Simulation summary

## TiSiGe (Amm2)
r²SCAN results
longest Ge bond length in the first coordination shell: 3.253 Å

## Ta2BaAs2O11 (R-3m)
PBEsol results
volume: 15.5 Å³ per atom

## CuCa2PbSi2O8 (P-3m1)
PBEsol results
electronic DOS in a window of about ±0.4 eV centered on the Fermi energy: 0.182 states/eV per atom
spin polarisation near the Fermi level: -96.16 %
largest atomic spin magnetic moment: 0.689 μB

## Ba2NiPtSe6 (P-3m1)
PBEsol+DMFT results
largest paramagnetic-state d-shell local moment at long times: 0.119 μB
maximum equal-time d-shell moment: 1.089 μB
quasiparticle mass enhancement 1/Z: 1.085

## ZnCoLa (P-62m)
SevenNet-0 (machine-learned potential) results
VRH shear modulus G: 13.72 GPa
Hill Young's modulus E_H: 38.73 GPa
elastic stiffness coefficient c11: 79.55 GPa
elastic stiffness coefficient c12: 61.18 GPa
elastic stiffness coefficient c13: 69.75 GPa
elastic stiffness coefficient c33: 116.0 GPa

## La2NiTiO6 (R-3)
HSEsol results
remark: not the ground state
net magnetic moment μ: 0.20 μB/atom

## Co2AgSbTe4 (I-42m)
r²SCAN results
volume: 27.8 Å³ per atom

## Ru2MoZr3Si3 (Amm2)
r²SCAN results
remark: doubtful: the average over energy may be far from the value at the Fermi level itself, and can even change the other way
electronic DOS in a window of about ±0.2 eV centered on the Fermi energy: 0.323 states/eV per atom

## VRu3O8 (C2/m), at 5 GPa
PBEsol results
electronic DOS in a window of about ±0.4 eV centered on the Fermi energy: 0.601 states/eV per atom

## SrZnIn3 (I4mm)
PBEsol results
theoretical band-gap energy: 0.00 eV

## PtV2Zr2Se10 (P3m1), keeping the Zr2Sn2PtSe10 lattice
r2SCAN+rVV10 results
electronic DOS in a window of about ±0.4 eV centered on the Fermi energy: 0.388 states/eV per atom
spin polarisation near the Fermi level: 70.47 %
largest atomic spin magnetic moment: 1.649 μB

## inverse spinel Mg2TiO4 (Imma), -3% biaxial strain in the (010) plane
PBEsol results
volume: 10.3 Å³ per atom

## gamma′-Ni3Al (Pm-3m)
PBEsol results
volume: 10.9 Å³ per atom

## GaRhV6 (Pm-3)
PBEsol results
volume: 13.1 Å³ per atom

## Co3IrSi8 (Cmmm)
SevenNet-0 (machine-learned potential) results
formation energy: -0.46 eV per atom

## rutile VO2 (P42/mnm), +2.4% uniaxial strain along [110]
r²SCAN results
lattice parameter a: 4.601 Å
c: 2.817 Å
theoretical density: 4.620 g/cm³
nearest-neighbor distance averaged over all atoms: 1.914 Å
minimum first-shell distance around O: 1.906 Å
longest O bond length in the first coordination shell: 1.984 Å
measured: unstrained VO2 (C4 (rutile type), P42/mnm): density = 4.65 g/cm³; unstrained VO2 (rutile, P42/mnm): a = 4.555, c = 2.851 Å (metallic phase, above 340 K)

## alpha-CF4 (C2/c), at 1.5 GPa
LDA results
remark: doubtful
harmonic average of the effective mass of holes over crystal directions: 5.162 mₑ

## Cu2Ni3Co (P3m1), +1.2% axial strain in the [11-20] direction
r²SCAN results
net magnetic moment μ: 0.61 μB/atom

## SnLa2Cl2 (R-3m)
PET-OMat-S+D3(BJ) (machine-learned potential) results
remark: without LO-TO splitting
highest optical phonon frequency at Γ: 191 1/cm

## AlAg2Ti (Fm-3m)
SevenNet-0 (machine-learned potential) results
min. optical phonon freq. at Γ (imag. as negative): 82.14 1/cm

## VMoCr2N4 (P-6m2), -2.25% (0001) biaxial strain
vdW-DF2 results
volume: 9.1 Å³ per atom

## AgFe2S4 (Fd-3m)
PBEsol+DMFT results
remark: not the ground state
largest paramagnetic-state d-shell local moment at long times: 1.234 μB
maximum equal-time d-shell moment: 1.955 μB
quasiparticle mass enhancement 1/Z: 2.359

## SbTeSe4 (C2/c)
r2SCAN+D3(BJ) results
volume: 26.9 Å³ per atom

## CuScOSe (R-3m)
SevenNet-0 (machine-learned potential) results
volume: 15.2 Å³ per atom